{"compound": "CrRhPt2", "space_group": "P4/mmm", "method": "r2SCAN", "principal EFG component Vzz at the Cr site [×10²¹ V/m²]": 0.51, "asymmetry parameter of the electric field gradient at Cr": 0.00, "magnitude of e²qQ/h at the Cr site [MHz]": 1.86, "frequency of the uppermost Cr NQR line [MHz]": 0.932, "principal EFG component Vzz at the Rh site [×10²¹ V/m²]": -1.69, "asymmetry parameter of the electric field gradient at Rh": 0.00}